DFT results

| Formula | System | Theory | Ta-I bond length (bond that breaks during the reaction) [Å] | Mayer bond order (MBO) of the Ta–I bond cleaved during the reaction | Al-H bond length (bond that breaks during the reaction) [Å] | Mayer bond order (MBO) of the Al–H bond cleaved during the reaction | Distance between the Ta and H atoms that become bonded in the reaction [Å] | Ta–H Mayer BO (bond made in the reaction) |
|---|---|---|---|---|---|---|---|---|
| prereaction complex for the ligand exchange TaH₂I₃(g) + AlH₃(g) → TaH₃I₂(g) + AlH₂I(g) | singlet | ωB97X-D3(BJ) | 2.62 | 1.29 | 1.72 | 0.40 | 1.88 | 0.49 |
| product complex (PC) for the ligand exchange TaHI₄(g) + AlH₃(g) → TaH₂I₃(g) + AlH₂I(g) | singlet | ωB97X-D3(BJ) | 4.70 | 0.03 | 1.97 | 0.19 | 1.78 | 0.74 |